Calculated properties

Calculations on TaIr2Pd (P4/mmm, No. 123) with r²SCAN yield a magnitude of the Ir quadrupole coupling constant of 187 MHz and a highest zero-field quadrupole resonance frequency of the Ir nuclei of 93.4 MHz. With r²SCAN, we obtain for Sc3IrGa2Al3 (P-62m) a magnitude of the Ir quadrupole coupling constant of 183 MHz and a highest zero-field quadrupole resonance frequency of the Ir nuclei of 91.7 MHz. Calculations on Na3NiOs2O9 (P-3m1, No. 164) with r²SCAN+U yield a magnitude of the Os quadrupole coupling constant of 41.2 MHz and a highest zero-field quadrupole resonance frequency of the Os nuclei of 20.6 MHz. Calculations on La2Ni3AuGa4 (P-4m2) with r²SCAN yield a magnitude of the Au quadrupole coupling constant of 66.5 MHz and a highest zero-field quadrupole resonance frequency of the Au nuclei of 33.3 MHz. With r²SCAN, we obtain for Ag6Au2Ga (C2/m) a magnitude of the Ga quadrupole coupling constant of 16.5 MHz and a highest zero-field quadrupole resonance frequency of the Ga nuclei of 9.50 MHz. Calculations on Zr3RhIrAuZn3 (P-6) with r²SCAN yield a magnitude of the Au quadrupole coupling constant of 299 MHz and a highest zero-field quadrupole resonance frequency of the Au nuclei of 149 MHz. With r²SCAN, we obtain for Pd2Pt4Au (C2/m, No. 12) a magnitude of the Au quadrupole coupling constant of 22.3 MHz and a highest zero-field quadrupole resonance frequency of the Au nuclei of 11.1 MHz. Calculations on Ba2MgAu (Amm2, No. 38) with r²SCAN yield a magnitude of the Au quadrupole coupling constant of 160 MHz and a highest zero-field quadrupole resonance frequency of the Au nuclei of 88.4 MHz. With r²SCAN, we obtain for Ba3Sr3AuIn2 (P-62m) a magnitude of the Sr quadrupole coupling constant of 13.2 MHz, a highest zero-field quadrupole resonance frequency of the Sr nuclei of 2.17 MHz, an Au-site Vzz of 18.4 ×10²¹ V/m², an Au-site field-gradient asymmetry parameter of 0.00, a magnitude of the Au quadrupole coupling constant of 243 MHz and a highest zero-field quadrupole resonance frequency of the Au nuclei of 122 MHz. Calculations on SrIr2SiAs (I4mm) with r²SCAN yield a magnitude of the Ir quadrupole coupling constant of 117 MHz and a highest zero-field quadrupole resonance frequency of the Ir nuclei of 58.7 MHz. With r²SCAN, we obtain for CuAuO2 (R-3m, No. 166) a magnitude of the Au quadrupole coupling constant of 325 MHz and a highest zero-field quadrupole resonance frequency of the Au nuclei of 163 MHz. With r²SCAN+rVV10, we obtain for KHgI3·H2O (Pna2_1, No. 33) a magnitude of the Hg quadrupole coupling constant of 160 MHz and a highest zero-field quadrupole resonance frequency of the Hg nuclei of 89.3 MHz.